r2SCAN+rVV10 predicts that the reaction O-H* + NbCl5 → O-NbCl4* + HCl (first ligand exchange) on (101) surface of α-cristobalite SiO2 with 4.9 Q³ silanols per nm² (1.63 nm² cell) (remark: this method missed its lab check on barriers) has an activation barrier (from the adsorbed state) of 0.54 eV, a transition-state energy (relative to the separated reactants) of -0.54 eV, a reverse barrier (from an intermediate) of 0.51 eV and an overall barrier (largest rise from any state to a later one, desorption included) of 0.59 eV.

r2SCAN gives a Ga atom (bonded to 5 O; 2.98 Å from the defect) at an O vacancy (charge +2; the missing O was bonded to 1 In and 2 Ga; nearest metals Ga at 2.1 Å, In at 2.2 Å, Ga at 2.4 Å, Zn at 3.0 Å and Ga at 3.0 Å) in a-InGaZnO4 (cooling rate 270 K/ps) (remark: not checked against measurements; a learned potential made the glass; includes a lasting rearrangement of the glass; without the cell's charged background, about 0.2 eV higher per unit of positive charge; with the core hole its sign may differ) an initial-state Ga 1s binding-energy shift (relative to its element's mean in the defect-free film) of -0.14 eV and an initial-state Ga 1s binding-energy shift (relative to the same atom without the defect) of -0.03 eV.

harmonic transition-state theory on rev-vdW-DF2 predicts that the fragmentation of surface-bound C2H5 into surface-bound CH3 and CH2 on the Si-terminated (021) plane of C49-type TiSi2 (a shortest, b longest) (remark: this method missed its lab check on barriers) has a log10 of the forward rate constant in s⁻¹ (200 °C) of -7.5, a log10 of the forward rate constant in s⁻¹ (300 °C) of -3.8, a log10 of the forward rate constant in s⁻¹ (400 °C) of -1.2 and a log10 of the backward rate constant in s⁻¹ (300 °C, per site at unit coverages) of -5.0.

PBEsol gives the Ti interstitial (Ti(i)) in GaAs (gallium arsenide) (in the lowest form on its migration path) (remark: the same calculation in r2SCAN missed its lab check) a relaxation volume (charge +2, Fermi level at the valence band top) of 14.4 Å³ and a relaxation volume (charge +2, Fermi level at the conduction band bottom) of 48.7 Å³.